compound & case & theory & mean Z* of N normal to the c axis [e] & mean c-axis Born effective charge of N [e] \\
\hline
wurtzite GaN alloyed with Be and Sn at 4.17% and 4.17% of the cation sites, respectively & stress-free, Ga$_{44}$Be$_{2}$Sn$_{2}$N$_{48}$ SQS supercell, one configuration & r²SCAN+rVV10 & -2.63 & -2.76 \\